Q: What does r²SCAN+rVV10 give for hexagonal zirconium carbide (No. 187)?
A: The ΔHf is -0.31 eV per atom.
When ZrC (cubic, Fm-3m) is measured, the formation enthalpy is -197 kJ/mol.

Q: What does revTPSS give for tetragonal As2Pd2Sr (No. 139) (remark: doubtful: the k-mesh, or the interpolation on it, may be too coarse)?
A: The density of states within about 0.2 eV of the Fermi energy is 0.388 states/eV per atom.

Task: estimate the HSE06@PBE result for liberite (lithium beryllium silicate) (under uniaxial strain of +2.25% in the [010] direction).
Answer: theoretical Eg 7.79 eV

Task: estimate the GGA-PBEsol result for monoclinic ordered YTa0.5Nb0.5O4 (No. 3).
Answer: ΔHf -3.34 eV per atom